First-principles data

formula	symmetry	case	method	remark	result
Nb5In2	C2/m, #12	(100) slab, d_slab = 9.9 Å	vdW-DF3-opt2	doubtful: it includes the strain energy of another functional's geometry	surface energy 2.07 J m⁻²
CaIr2RhAl4	R-3m, #166	(10-10) slab, d_slab = 6.1 Å	r2SCAN+SOC	-	WF 3.05 eV